DFT results

the gas-phase reaction Hf(N(CH3)2)3Cp + HOSiH2OSiH2OH → Hf(OSiH2OSiH2OH)(N(CH3)2)2Cp + HN(CH3)2 (second reactant: a molecular model of a pair of neighbouring silanols; surface modeled: silica) was studied in ωB97X-D3(BJ), where its H-O Mayer bond order (longer reacting bond in the second reactant) equals 0.93.